First-principles data

DFT (PBEsol) run on Bi₄SeS₅ in P2₁/m finished: compression modulus = 38 GPa
DFT-LDA run on alpha-Ge₃N₄, point defect V(N) (q = 0) (site 1 of 4), 28-atom supercell finished: calculated widest DOS gap near the Fermi level EF = 0.714 eV, calculated ε(lowest unoccupied) − ε(highest occupied) = 0.000 eV
DFT (PBEsol) run on Ca₂SbBr in P-6m2, (11-20) slab, 10.6 Å thick film finished: electron affinity (EA) = 3.26 eV
DFT (PBEsol) run on L12 Pt₃V, (111) slab, 8.9 Å thick film finished: net spin moment = 0.21 μ_B/atom
DFT-LDA run on NbWS2Se2 in Pmm2 (remark: doubtful) finished: mean density of states in a window of roughly ±0.4 eV centred on EF = 0.441 states/eV per atom
DFT (PBEsol) run on BaCd2P2 in P-3m1, (11-20) surface, 6.7 Å film finished: ionisation energy = 3.86 eV
DFT (PBEsol) run on Ni₂LuB₂C in I4/mmm, (100) slab, 5.1 Å thick film finished: surface energy = 2.59 J/m2
DFT (PBEsol) run on Hg₂SSe in Cm finished: shortest nearest-neighbor distance = 2.556 Å